First-principles data

Crystal	Space group	System	Functional	Result
Pb4MnS2Te3	C2/m	+3% biaxial strain in the (001) plane	PBEsol	volume 29.6 Å³/atom
umangite (Cu3Se2)	-	-	LAK	DOS near EF (about ±0.2 eV) 0.818 states/eV per atom